Calculated properties

## a free-standing (001) film of 6 cation layers cut from polar orthorhombic (Pca21) HfO2, polar axis c, at -3% biaxial strain, bare, faces named by its polarization as cut
r2SCAN+rVV10 results
remark: not checked against measurements; the film left that phase as it relaxed, and what it became depends on the search
excess normal force per unit width per face along the 4.86 Å cell edge (positive in tension): 7.90 N/m
half the slab's total excess 2D stress perpendicular to the 4.86 Å lattice vector (tensile positive): 13.80 N/m
absolute excess shear stress per surface along the 4.86 Å lattice vector: 1.60 N/m